Calculated properties

## MoGe2O6 (C2/c), (001) surface, 10.6 Å thin film
r²SCAN results
total magnetic moment per atom: 0.1 μ_B/atom

## Cr2TeO6 (P4_2/mnm), (001) surface, 13.7 Å thin film
r²SCAN+rVV10 results
total magnetic moment per atom: 0.5 μ_B/atom